[r2SCAN meta-GGA] InGaZnO4 (amorphous, low density, 4.75 g/cm³), O atom (of a hydroxyl; neighbours Ga at 2.04 Å (which has 5 O), In at 2.26 Å (5 O), In at 2.42 Å (6 O); H at 0.976 Å; 0.98 Å from the defect) at interstitial H (charge +1; as a hydroxyl; nearest metals Ga at 2.5 Å, In at 2.8 Å, In at 2.9 Å, In at 3.0 Å and In at 3.0 Å) (remark: such values missed their lab check; a learned potential made the glass; includes a lasting rearrangement of the glass): ¹⁷O NMR quadrupolar coupling parameter C_Q = -5.41 MHz, EFG asymmetry parameter η = 0.44